First-principles data

Formula & Space group & Case & Theory & Minimum interatomic distance r$_{min}$ for Ti-Ti pairs [Å] & Shortest Ti–Ir distance [Å] & Minimum interatomic distance r$_{min}$ for Ir-Ir pairs [Å] \\
\hline
Ir (iridium) & Fm-3m, cubic & random distribution of Ti on the Ir sublattice, 12.0 defects per 100 lattice sites & DFT (PBEsol) & 2.74 & 2.59 & 2.63 \\